V in Im-3m, neutral V vacancy, V-rich; r²SCAN; formation energy 2.5 eV; vs experiment: V (bcc, Im-3m): vacancy formation energy 2.2 eV
ordered Hf0.5Zr0.5O2 in No. 7, defect pair of tantalum replacing hafnium and yttrium replacing zirconium, ordered arrangement of the alloy atoms; HSE (remark: some electrons of Ta_Hf–Y_Zr(-5) may be the host's own; Ta_Hf–Y_Zr(-5) may not be converged); net spin moment (charge -5) 1 μB